Calculated properties

Compound; System; Functional; Remark; Result
beta-N4Si3; (V(Si)–Ge(Si)) defect complex, lowest-energy configuration for each charge state; HSE; "the supercell may bias an open shell's anisotropy; not checked against measurements"; "CTL (-1/-2) referenced to the valence band edge, cell volume changed hydrostatically by -1.5% 1.641 eV; CTL (-1/-2) referenced to the valence band edge, cell volume changed hydrostatically by +1.5% 1.636 eV; Fermi level above EV at which the stable charge state changes between -1 and -2, with +2% biaxial strain in the (001) plane 1.701 eV; thermodynamic transition level (-1/-2) relative to the valence band maximum, uniaxial stress along [100] giving -1% strain, energetically preferred orientation 1.646 eV; thermodynamic transition level (-1/-2) relative to the valence band maximum, uniaxial stress along [100] giving +1% strain, energetically preferred orientation 1.655 eV"
CH2C(O)CHCHCH(ads) → CH2C(O)CHCCH(ads) + H(ads) on the Mo(110) surface; -; harmonic transition-state theory on rev-vdW-DF2; this method missed its lab check on barriers; "log10 of the forward rate constant in s⁻¹ at 200 °C 8.1; log10 of the forward rate constant in s⁻¹ at 300 °C 9.0; log10 of the forward rate constant in s⁻¹ at 400 °C 9.7; log10 of the reverse rate coefficient in s⁻¹ per surface site at 300 °C, for unit coverages of the reacting species 4.0"
a free-standing (101) film of 6 cation layers cut from tetragonal (P42/nmc) HfO2; indexed on a 3.6 × 3.6 × 5.2 Å cell, bare, doped with 1 Y for Hf and 1 interstitial H per 45 Å² cell, dopants in the outermost cation layer; LDA on r2SCAN+rVV10 geometries; "not checked against measurements; the doped film is only metastable"; "solution energy (taking up bixbyite Y2O3 and H2O and giving off monoclinic HfO2) -2.132 eV per Y; dopant-induced shift in the vacuum-level step ΔE_vac (dopant side minus far side) -1.45 eV"
polar orthorhombic (Pca21) ZrO2 with Mg on 3.12% of the cation sites and compensating vacancies on 1.56% of the O sites; clamped to the polar phase's (111) plane at +1% biaxial strain, in its own lowest orientation, one quasi-random Zr31MgO63 cell; r2SCAN+rVV10; -; "average QTAIM atomic charge of Mg 1.77 e; average QTAIM atomic charge of Zr 2.69 e; average QTAIM atomic charge of O -1.35 e"
amorphous In-Zn-O with In:Zn = 1:5; Zn atom (bonded to 4 O at 1.95 to 2.00 Å) (the higher in coupling of 2 such), no defects, quench #1; r²SCAN; "such values missed their lab check; a learned potential made the glass"; "QCC C_Q for Zn-67 14.0 MHz; EFG asymmetry parameter η 0.82"
Ru(0001)-(2×2)-O (0.25 ML, hcp sites); reaction Ru(dmbd)(CO)3 → Ru(dmbd)(CO)2* + CO* (Ru(dmbd)(CO)3 = tricarbonyl(2,3-dimethylbutadiene)ruthenium), in-plane cell area 1.01 nm², pressure of the gas 10 Pa; transition-state theory on optB88-vdW//r2SCAN+rVV10; "r2SCAN+rVV10 missed its lab check on sticking probabilities; the product can fall back, so it assumes a further step that takes 1 s"; "base-10 logarithm of the per-site net rate in s⁻¹ at 150 °C, assuming no competing reactions 3.4; base-10 logarithm of the per-site net rate in s⁻¹ at 250 °C, assuming no competing reactions 2.9; base-10 logarithm of the per-site net rate in s⁻¹ at 350 °C, assuming no competing reactions 2.6; base-10 logarithm of the per-site net rate in s⁻¹ at 450 °C, assuming no competing reactions 2.3"
the gas-phase abstraction Ir(MeCp)(chd) + CH3 → Ir(cyclo[C(CH2)CHCHCHCH])(chd) + CH4; chd: 1,3-cyclohexadiene; r2SCAN-D4//ωB97X-D3(BJ); the same calculation in ωB97M-V missed its lab check on activation energies; enthalpy of the doublet transition state relative to the separated reactants at 298 K 28.2 kJ/mol
amorphous In-Ga-O with In:Ga = 1:2; "In atom (neighbours O at 2.06, 2.11, 2.14, 2.16 and 2.22 Å; nearest metal In at 2.95 Å; 2.22 Å from the defect) at an O vacancy (charge +1; the missing O was bonded to 2 In and 2 Ga; nearest metals Ga at 1.8 Å, In at 2.1 Å, In at 2.2 Å, Ga at 2.5 Å and Ga at 3.8 Å)"; HSE06 on r2SCAN geometries; "a learned potential made the glass; this form is never the stable one in HSE06"; "site-projected s spin magnetisation (PAW sphere) 0.004 electrons; on-site p spin magnetisation within the PAW radius 0.005 electrons; local d spin magnetization in the PAW sphere 0.005 electrons"
F atom transfer from adsorbed SiClF2 to the Si-terminated NiSi2(111) surface, leaving SiClF*; -; harmonic transition-state theory on optB88-vdW//rev-vdW-DF2; the same calculation in rev-vdW-DF2 missed its lab check on barriers; "log10 of the forward rate constant in s⁻¹ at 200 °C 1.1; log10 of the forward rate constant in s⁻¹ at 300 °C 3.1; log10 of the forward rate constant in s⁻¹ at 400 °C 4.5; log10 of the reverse rate coefficient in s⁻¹ per surface site at 300 °C, for unit coverages of the reacting species 5.2"
(101) surface of α-cristobalite SiO2 with 4.9 Q³ silanols/nm²; gain peak (mostly the Si-H stretch of SiH3 bonded to O) in the infrared difference spectrum (after less before, reacting groups only, field normal to the surface, 20 cm-1 line width) of the step Hf-O-H* + SiH3(NiPr2) → Hf-O-SiH3* + HNiPr2 (earlier: HfCl4 binds at O-H and loses Cl as HCl, then H2O replaces the grafted group's Cl with OH, releasing HCl (three times)), 1.6 nm² supercell; r2SCAN+rVV10; "not checked against measurements; the product may have lower forms"; integrated absorption intensity A gained per cell, as for one IR line of equal height 100 km/mol
gas-phase dissociation Ag(dmae)⁻ (rearranged) → Ag + dmae⁻; dmae: 2-dimethylaminoethoxo; ωB97M-V//ωB97X-D3(BJ); not checked against measurements; fragmentation energy at 0 K 1.35 eV
Ti_Mo in free-standing monolayer 2H-MoTe2; -; r2SCAN+rVV10; "a lower bound, as the guest's own compounds aren't counted; not checked against measurements"; "neutral defect formation energy under Mo-rich conditions, with μ_Ti referenced to hcp Ti -0.64 eV; neutral defect formation energy under Te-rich conditions, with μ_Ti referenced to hcp Ti -1.30 eV"